Calculated properties

| Formula | Symmetry | System | Theory | Remark | Result |
|---|---|---|---|---|---|
| CuAu₂ | I4/mmm, No. 139 | (001) surface, film thickness 11.4 Å | HSEsol+SOC | doubtful | DOS near E_F (about ±0.2 eV) 0.242 states/eV per atom |
| Co₃Fe₄ | I4/mmm, No. 139 | (001) surface, film thickness 9.8 Å | optPBE-vdW | - | DOS near E_F (about ±0.2 eV) 1.166 states/eV per atom; spin polarisation in the vicinity of the Fermi level -73.12 %; largest local magnetic moment (spin contribution) 2.914 μB |
| YPo | Fm-3m, No. 225 | (001) surface, film thickness 6.2 Å | TM | - | DOS near E_F (about ±0.2 eV) 0.693 states/eV per atom |
| GaInAg₂Ca₄ | R-3m, No. 166 | (11-20) surface, film thickness 13.0 Å | LDA | - | DOS near E_F (about ±0.2 eV) 0.675 states/eV per atom |
| gadolinium monophosphide | Fm-3m, No. 225 | (110) surface, film thickness 10.0 Å | LDA (VWN) | - | DOS near E_F (about ±0.2 eV) 0.329 states/eV per atom; largest local magnetic moment (spin contribution) 6.969 μB |
| AlCuCa | I4/mmm, No. 139 | (100) surface, film thickness 4.3 Å | optB88-vdW | - | DOS near E_F (about ±0.2 eV) 0.760 states/eV per atom |
| Co₄Rh | R-3m, No. 166 | (10-11) surface, film thickness 4.4 Å | PBEsol | - | DOS near E_F (about ±0.2 eV) 1.333 states/eV per atom; spin polarisation in the vicinity of the Fermi level -50.59 %; largest local magnetic moment (spin contribution) 1.915 μB |
| Pt₄Co | - | film with its surfaces parallel to the (10-11) planes, ≈7-Å-thick layer, film plane {733} in the underlying cubic frame, outermost Pt exchanged for Ni | HSE06 | - | DOS near E_F (about ±0.2 eV) 0.461 states/eV per atom; spin polarisation in the vicinity of the Fermi level -25.60 %; largest local magnetic moment (spin contribution) 2.347 μB |
| TaTiB₃ | Cmcm, No. 63 | (001) surface, film thickness 7.7 Å | PBEsol | - | DOS near E_F (about ±0.2 eV) 0.382 states/eV per atom |
| manganese disulphide | P6₃mc, No. 186 | freestanding sheet, thickness 1 layer | LDA | - | DOS near E_F (about ±0.2 eV) 0.454 states/eV per atom; spin polarisation in the vicinity of the Fermi level -27.02 %; largest local magnetic moment (spin contribution) 2.582 μB |
| PdMgSrSi₂ | I-4m2, No. 119 | - | PBEsol | - | DOS near E_F (about ±0.2 eV) 0.317 states/eV per atom; shear modulus (VRH average) 50.19 GPa; polycrystalline Young's modulus (Hill) 125.0 GPa; C11 132.5 GPa; C12 45.78 GPa; C13 56.40 GPa |
| RhCoZnAl | F-43m | (110) surface, 6.2 Å film | LDA | doubtful | DOS near E_F (about ±0.2 eV) 1.057 states/eV per atom; spin polarisation in the vicinity of the Fermi level -48.50 % |
| CaZnSn | P63mc | (10-10) surface, 4.0 Å film | r2SCAN | - | DOS near E_F (about ±0.2 eV) 0.318 states/eV per atom |
| AlZn₄ | - | film with its surfaces parallel to the (10-11) planes, ≈10-Å-thick layer, film plane {733} in the underlying cubic frame, outermost Zn exchanged for Cd | BEEF-vdW | - | DOS near E_F (about ±0.2 eV) 0.279 states/eV per atom |
| Ag3Cu | R-3m | - | PBEsol | - | DOS near E_F (about ±0.2 eV) 0.273 states/eV per atom |
| GaAgPtMg | F-43m, No. 216 | (110) surface, film thickness 6.7 Å | r²SCAN+SOC | doubtful | DOS near E_F (about ±0.2 eV) 0.333 states/eV per atom |